HSE06 predicts that the cesium rubidium potassium bromide CsRb2KBr4 in P2/m, no. 10 has a computed band gap E_g of 5.47 eV.